crystal  space group  system  method  remark  result  experiment
HgSe  R3m, #160  lattice fixed to that of CdSe  B3LYP  doubtful: the k-mesh, or the interpolation on it, may be too coarse  calculated Eg^dir 0.365 eV  unstrained HgSe (F-43m): band gap = 0.0 eV (zero-gap material)
Cd5Zn2STe6  Cm, #8  -  Stillinger-Weber (force field)  -  softest optical mode frequency at q = 0 (negative if unstable) 47.71 1/cm  -